Relaxed structures from a DFT study of the aqueous cleavage of the Ge-S bond of Ge(OH)3-SGeH3 (a cluster model of sulfur-passivated germanium) by H3PO4; 3 further explicit waters

They can include metastable forms and fragments. Learned potentials proposed many of the starting structures.

The reactants' complex (2 Ge, 15 H, 10 O, 1 P and 1 S atoms, singlet), relaxed in B3LYP-D4 in a continuum of water:
29
pbc="F F F"
O -1.324 0.262 1.576
Ge 0.424 0.627 1.478
O 0.631 2.202 2.282
O 0.901 0.925 -0.218
S 1.648 -1.022 2.289
Ge 3.414 -0.998 0.818
O -1.668 -1.751 -0.368
P -1.427 -1.337 -1.88
O -2.408 -0.141 -2.1
O -1.653 -2.419 -2.863
O 0.062 -0.826 -1.979
O -0.149 3.241 -1.147
O -2.467 1.836 -0.479
O 0.024 -3.435 0.623
H -1.716 2.423 -0.722
H 0.435 2.175 3.233
H 0.367 -0.154 -1.291
H 3.971 0.428 0.778
H 4.374 -1.996 1.477
H 2.897 -1.482 -0.539
H -1.033 -2.459 -0.003
H -2.401 0.651 -1.439
H -1.544 -0.508 1.004
H 0.081 4.057 -0.675
H -0.004 3.436 -2.087
H 0.577 1.804 -0.555
H -2.186 1.422 0.365
H -0.378 -4.099 1.207
H 0.551 -2.86 1.214
